First-principles data

We ran DFT (PBE) on the (11-20) surface of Ga2BAs3 in P3m1 (7.7 Å film) and found that its electron affinity is 4.20 eV.
We ran r2SCAN meta-GGA on Co_Cu in rhombohedral CuCrSe2 in R3m, No. 160 (14.3% Co) and found that its lattice parameter along the a axis is 3.729 angstrom, its length of lattice vector c is 19.04 angstrom, its average nearest-neighbor distance at the 5-coordinate dopant site is 2.455 angstrom and its relative change in mean atomic volume is 0.052 %.
We ran r2SCAN+D3(BJ) on a sheet of Mo3S4SeTe in Cm (1 layer) and found that its average distance from each atom to its closest neighbor is 2.445 angstrom, its thickness between the outermost atoms is 3.694 angstrom, its lattice parameter along the a axis is 3.253 angstrom and its cell parameter along the b axis is 16.79 angstrom.
We ran PET-OMat-S (machine-learned potential) on the (1 1 0) facet of tetragonal PtAl in P4/mmm, No. 123 (13.7 Å film) and found that its surface energy σ is 0.80 J m⁻².
We ran SevenNet-l3i5 (machine-learned potential) on trigonal NbSiC2 in P3m1, No. 156 and found that its formation energy per atom is 0.05 eV atom⁻¹.
When the (11-20) surface of alpha-GeTe in R3m (8.4 Å film) is calculated with HSE06@PBE, the electron affinity is 3.93 eV. Experimentally, GeTe (R3m) has an electron affinity of 4.2 eV (2e+20 carriers per cm³, from Al-Al2O3-GeTe junction, tunnelling).
We ran r2SCAN meta-GGA on rock-salt HfN and found that its bulk modulus B_0 is 284 GPa. As measured, it has a bulk modulus of 306 GPa (rock salt, from single-crystal elastic constants).
We ran r2SCAN meta-GGA on rhombohedral SrCaIr3O8 in R3m, No. 160 and found that its density of states within about 0.4 eV of the Fermi energy is 0.444 states/eV per atom.
When orthorhombic ordered TiNiSn0.5Si0.5 in Pmn21, No. 31 is calculated with DFT (PBEsol), the cell volume per atom is 14.5 Å³ per atom.
When a neutral O vacancy (next to 2 Al, 1 Cu and 1 In) in Cu3In2AlO6 in C2/m (36-atom cell, from the pure elements) is calculated with vdW-DF-C09 (remark: doubtful: it includes the strain energy of another functional's geometry), the energy of formation is 4.26 eV.
We ran DFT-LDA on orthorhombic Hf4CN in Cmmm, No. 65 and found that its density of states within about 0.2 eV of the Fermi energy is 0.493 states/eV per atom.
When the (0 0 1) facet of vaesite (NiS2) (8.3 Å film) is calculated with DFT (PBE), the density of states within about 0.2 eV of the Fermi energy is 0.614 states/eV per atom.
When a neutral Hf vacancy (next to 6 S) in Hf3S4Se2 in P-3m1 (36-atom cell) is calculated with DFT (PBE) (remark: doubtful: the moment doesn't fit the electron count, so bands are partly filled on this k-mesh), the cell spin magnetic moment is 1.876 Bohr magnetons and the maximum local spin moment is 0.364 Bohr magnetons.
When the (0 1 0) facet of orthorhombic Na2MnCl4 in Pbam, No. 55 (18.1 Å film) is calculated with MACE-MPA-0 (machine-learned potential), the surface energy σ is 0.24 J m⁻².
We ran HSE06 hybrid DFT on P_O (next to 3 Cd and 3 Mg) in trigonal Mg2CdO3 in P-3m1, No. 164 (1 in 12) and found that its theoretical energy separation between the highest filled and lowest empty states is 0.000 eV.
When the (1 1 0) facet of NaCl-type AgI (6.3 Å film) is calculated with DFT (PBEsol), the surface energy σ is 0.34 J m⁻².
When the (1 1 0) facet of tetragonal NaC in I41/acd, No. 142 (7.1 Å film) is calculated with AM05, the electron affinity is 1.13 eV.
We ran optB86b-vdW on an atomically thin sheet of Hf3SeS5 (remark: doubtful: it includes the strain energy of another functional's geometry) and found that its enthalpy of mixing from the two-dimensional end members HfS2 and HfSe2 of the same structure type is -1.041 meV/atom.
We ran RPBE on an atomically thin sheet of HfTeS2 and found that its density of states within about 0.4 eV of the Fermi energy is 0.094 states/eV per atom.
When the (0 0 1) facet of monoclinic PdNiGeSi in P21/m, No. 11 (18.0 Å film) is calculated with DFT (PBEsol), the average distance from each atom to its closest neighbor is 2.344 angstrom, the separation of the film's two opposite outermost atomic planes is 16.93 angstrom and the shortest interatomic distance is 2.254 angstrom.
We ran DFT (PBE) on the (1 1 0) facet of NaCl-type NaBr (4.3 Å film) and found that its theoretical direct gap E_g,dir is 3.930 eV. In experiments on bulk NaBr (rock-salt, Fm-3m), the band gap is 7.5 eV (approximate).
When a neutral Ge vacancy (site 1 of 3) in Ge3Si5 in P3m1 (32-atom cell, Ge-rich) is calculated with vdW-DF (remark: doubtful: it includes the strain energy of another functional's geometry), the energy of formation is 2.54 eV.
When the (1 0 0) facet of orthorhombic ordered PtGe0.5Si0.5 in Pmma, No. 51 (9.8 Å film) is calculated with r2SCAN meta-GGA, the density of states within about 0.2 eV of the Fermi energy is 0.163 states/eV per atom.
When Ge_As in tetragonal Mg2AgCuAs2 in P-4m2, No. 115 (1 in 8) is calculated with DFT (PBE), the lattice parameter along the a axis is 4.060 angstrom, the length of lattice vector c is 6.631 angstrom, the average nearest-neighbor distance at the 9-coordinate dopant site is 2.757 angstrom and the relative change in mean atomic volume is -0.006 %.